First-principles data

CCSD(T)//ωB97X-D3(BJ) gives the gas-phase dissociative ionization e⁻ + AlCl3(AsH3) → AlCl2(AsH3) + Cl⁺ + 2 e⁻ (remark: not checked against measurements) a thermochemical threshold Eth(0 K) of 18.09 eV.

HSE06 on r²SCAN geometries gives an In atom (bonded to 5 O; 3.04 Å from the defect) at an O vacancy holding one H (charge +1; as H on metal; the missing O was bonded to 3 Ga; nearest metals Ga at 1.9 Å, Ga at 2.1 Å, Ga at 2.3 Å, In at 3.0 Å and Ga at 3.4 Å) in In-Ga-O in the amorphous phase (In:Ga at. ratio 1:5) (remark: such values missed their lab check, which had only other elements; a learned potential made the glass) a ¹¹⁵In quadrupolar coupling constant C_Q of -181 MHz.

LC-ωPBE-D3(BJ)/SMD//B3LYP-D4 with no outer waters gives the ligand-exchange equilibrium [B(OH)₄]⁻ + H₄SiO₄ ⇌ [B(H₃SiO₄)(OH)₃]⁻ + H₂O in water (ligand, in any protonation state: silicate) (remark: not checked against measurements, and ωB97M-V/SMD's mean absolute error on binding constants is 8.1 log units) a log K at 25 °C of 2.0.

r²SCAN+rVV10 gives the reaction Si-N + H2 → Si-H + H-N of one molecule with one Si-N bond in a-Si₃N₄ (at one 1.74 Å bond picked as typical, with the attacked Si bonded to 4 N, and the leaving N to 3 Si at angles of 93° and 145° to the bond, before the molecule comes) (remark: a learned potential made the glass) a Bader effective charge of the Si being attacked of 3.04 e and a QTAIM charge of the leaving N atom of -2.31 e.